LDA+SOC gives the neutral point defect H_i in PH4Br (P4/nmm) (48-atom cell) a net spin moment of the cell of 0.999 μB and a largest orbital moment on one atom, in size of 0.004 μB.

HSE12s gives a (110) slab of TiRu2Ni3Al4 (P4mm) (6.3 Å film) a work function of 4.63 eV.

r2SCAN meta-GGA predicts that the point defect Sr_Ba (next to 3 O) in Ba6IrO2 (C2/m) (1 in 18) has a lattice constant a of 14.98 Å, a lattice constant b of 4.410 Å, a lattice constant c of 12.21 Å, a mean distance from the doped site to its 3 nearest neighbours of 2.430 Å and a change in volume per atom of -1.492 %.

WC predicts that a sheet of Bi2O2ClBr (under -2% of biaxial strain in its plane) (remark: doubtful) has an electron affinity of 4.49 eV.

DFT (PBEsol) gives a (11-20) slab of Mg4IrPtIn2 (P-6m2) (11.5 Å film) a surface energy of 1.13 J/m2.

HSE06 hybrid DFT predicts that CdHgZn6TeSe7 (Cm) has a calculated band gap of 1.46 eV.

r2SCAN meta-GGA gives In2Ga3As2Sb3 (Imm2) a lattice constant a of 4.329 Å, a lattice constant b of 4.329 Å, a lattice constant c of 30.64 Å, a density of 5.517 g/cm³, a mean distance to the nearest neighbour of 2.617 Å and a shortest distance between two atoms of 2.535 Å.

r2SCAN meta-GGA gives a neutral O vacancy (site 1 of 2) in HCrO2 (Cc) (32-atom cell) a net spin moment of the cell of 0.000 μB and a largest spin moment on one atom of 2.523 μB.

PET-OMat-S (machine-learned potential) predicts that a (100) slab of LiSrBi (Pnma) (8.1 Å film) (remark: doubtful: the cells may differ in a second way, such as a distortion that only some of them made, so their differences needn't come from the stated change) has a surface energy of 0.65 J/m2.

MS-PBEl predicts that NiO2F (C222_1) (remark: doubtful: a missing or small moment may come from starting with too little spin, or none) has a calculated band gap of 0.00 eV.

r2SCAN meta-GGA gives Ag2CdSnTeS2Se (Cm) a median energy of the optical transitions of 4.004 eV and an energy of mixing from Ag2CdSnS3Se and Ag2CdSnTe3Se in the Cm structure of 14.88 meV/atom.

r2SCAN meta-GGA gives a (101) slab of Mg2Pt4Pd2B (I4/mmm) (18.6 Å film) a density of states within about 0.2 eV of the Fermi level of 0.446 states/eV per atom.

SOGGA predicts that the neutral point defect V_Nb (next to 12 Co, 1 Mo and 3 Nb) in Nb3MoCo8 (P3m1) (36-atom cell) has a density of states within about 0.4 eV of the Fermi level of 1.557 states/eV per atom, a spin polarisation near the Fermi level of -15.68 %, a net spin moment of the cell of 20.88 μB and a largest spin moment on one atom of 1.182 μB.

r²SCAN+rVV10 predicts that a (010) slab of Ge3SSeTe (Cm) (4.0 Å film) has an ionization energy of 5.08 eV.

MS1 gives the neutral point defect Ar_i in Rh2CoAl4 (P4/mmm) (28-atom cell) a density of states within about 0.4 eV of the Fermi level of 0.330 states/eV per atom.

HSE06+D3(BJ) gives the point defect As_Te (site 1 of 4) in Hf3S2Te4 (P3m1) (1 in 16) a density of states within about 0.4 eV of the Fermi level of 0.118 states/eV per atom.

HSE12s predicts that the neutral point defect C_i in WMo8 (I4/mmm) (27-atom cell) has a density of states within about 0.4 eV of the Fermi level of 0.494 states/eV per atom.

DFT (PBEsol) gives a (10-10) slab of Ta2W9Mo (P-3m1) (11.6 Å film) a work function of 4.23 eV.

WC predicts that the neutral point defect V_O (site 1 of 3) in Sr2CaNbO6 (P2_1/c) (40-atom cell) has a density of states within about 0.4 eV of the Fermi level of 0.730 states/eV per atom.

rev-vdW-DF2 predicts that Mo2Se3Te (Imm2) has an energy of formation of -0.56 eV/atom.

PET-OMat-S (machine-learned potential) gives the point defect Ir_Rh in Sr2Rh2Ga3 (C2/m) (1 in 8) a substitution energy of 0.20 eV.

r2SCAN meta-GGA gives La3MnFeSb3O14 (R-3m) a net moment of 0.41 μB/atom.

r²SCAN+SOC predicts that Ag2Al (Cm) has a density of states within about 0.4 eV of the Fermi level of 0.261 states/eV per atom.

HSE06 hybrid DFT gives the point defect Ir_Al in chalcopyrite AgAlS2 (I-42d) (1 in 8) (remark: doubtful: it includes the strain energy of another functional's geometry) a substitution energy of 4.82 eV.

DFT-LDA predicts that Cu substituting for Ni in Sc3Ni2Ga (P4/mmm) (1 in 8) (remark: doubtful: it includes the strain energy of another functional's geometry) has a substitution energy of 0.42 eV.

PET-OMAD-S (machine-learned potential) gives a (110) slab of Zr3Au2In (P4/mmm) (8.7 Å film) a surface energy of 1.42 J/m2.

r2SCAN meta-GGA predicts that Ti3Ta2Nb2Ru7 (Pm) has a density of states within about 0.4 eV of the Fermi level of 0.511 states/eV per atom.

HSE06 hybrid DFT predicts that the neutral point defect V_Pd (site 1 of 3) in CrPd3 (Fmmm) (32-atom cell) has a density of states within about 0.4 eV of the Fermi level of 0.525 states/eV per atom, a spin polarisation near the Fermi level of -19.09 %, a net spin moment of the cell of 1.994 μB and a largest spin moment on one atom of 3.722 μB.

HSE06 hybrid DFT gives the point defect Sb_Te (next to 5 Ba and 1 Ca) in Ba3CaTe4 (Cmmm) (1 in 16) (remark: doubtful: it includes the strain energy of another functional's geometry) a substitution energy of 2.66 eV.

DFT-LDA gives a (100) slab of KAuTe2 (P4/mbm) (16.1 Å film) a calculated smallest direct gap of 0.888 eV.

DFT (PBEsol) gives a (001) slab of RuFeIr3 (C2/m) (10.2 Å film) a net moment of 0.32 μB/atom.

HISS predicts that a sheet of LiH2N (C2/c) (1 layer) has an ionization energy of 5.77 eV.